First-principles data

Formula  Case  Method  Remark  Result
ZnO (P63mc) with Mo on 2.08% of the Zn sites (8.8×10²⁰ cm⁻³)  periodic array of neutral dopants, at the undoped r2SCAN lattice, no spin-orbit coupling  r2SCAN meta-GGA  not checked against measurements  band velocity at E_F normalised to the undoped value after correction for band folding by the dopant array 0.96; spectral weight of the unfolded band at the Fermi surface 95 %; Mo contribution to the band at the Fermi level 1.7 %; projected weight of the undoped band on the atom to be replaced, at the Fermi surface 0.9 %
OH⁺ + InCl₂ + 2e⁻ fragmentation channel of gas-phase InCl₂(OH) under electron impact  -  B2GP-PLYP-D3(BJ)//ωB97X-D3(BJ)  not checked against measurements  thermodynamic threshold (T = 0 K) 16.36 eV
wurtzite AlN containing 16.7 at.% gadolinium relative to total cations  (0001) film at +3% biaxial strain, one quasi-random Al40Gd8N48 cell, single domain  r2SCAN+rVV10  not checked against measurements  C11 276 GPa; C12 105 GPa; C13 106 GPa; C33 253 GPa; C44 105 GPa
bare Cu(111)  Cl atom (in Cl2HSi; bonded to Si; one of 2 alike) of reacted SiHCl3 (split into Cl2HSi (on Cu) and Cl (on Cu)), coverage 1.14 per nm²  r2SCAN+rVV10  other products may be lower  bond distance R(Cl–Si) 2.06 Å; vertical distance above the highest heavy atom of the adsorbate-free surface 3.4 Å
amorphous oxide with a metal composition of In:Ga:Zn = 1:4:1  Ga atom (neighbours O at 1.87, 1.89 and 1.90 Å; nearest metal Ga at 3.06 Å; 1.75 Å from the defect) with the most spin in its sphere at an O vacancy (charge +1; the missing O was bonded to 1 In and 2 Ga; nearest metals Ga at 1.8 Å, Ga at 2.0 Å, In at 3.1 Å, Ga at 3.2 Å and Zn at 3.3 Å)  HSE06 on r2SCAN geometries  a learned potential made the glass; this form is never the stable one in HSE06  N_s↑ − N_s↓ in the atom's PAW sphere 0.145 electrons; p-projected spin density integrated over the atomic PAW sphere 0.113 electrons; local d spin magnetization in the PAW sphere 0.011 electrons
gaseous AuCl(CNMe)  name: chloro(methyl isocyanide)gold  ωB97M-V//ωB97X-D3(BJ)  -  energy change on structural relaxation of the cation after vertical ionization -0.04 eV
4H-silicon carbide  C-on-Si antisite defect complexed with H at an interstitial site, in its lowest form at each charge  HSE06 hybrid DFT  not checked against measurements  defect relaxation volume for q = 0 -2.9 Å³; strain derivative of the formation energy in charge state 0 under tensile biaxial strain in the (001) plane 5 meV/%; strain sensitivity of the defect formation energy under [100] uniaxial tensile stress, signed minimum over orientations (q = 0) -57 meV/%; strain sensitivity of the defect formation energy under [100] uniaxial tensile stress, signed maximum over orientations (q = 0) 119 meV/%
gaseous Sn(iPr)(NMe2)2  name: bis(dimethylamido)(isopropyl)tin  ωB97M-V//ωB97X-D3(BJ)  -  contribution of tin 5p atomic orbitals to the molecular orbital that loses an electron on vertical ionization 33 %; contribution of nitrogen 2p atomic orbitals to the molecular orbital that loses an electron on vertical ionization 28 %; contribution of tin 5s atomic orbitals to the molecular orbital that loses an electron on vertical ionization 15 %; contribution of carbon 2p atomic orbitals to the molecular orbital that loses an electron on vertical ionization 12 %; contribution of hydrogen 1s atomic orbitals to the molecular orbital that loses an electron on vertical ionization 7 %; RMS radius of the orbital vacated by vertical ionization 2.2 Å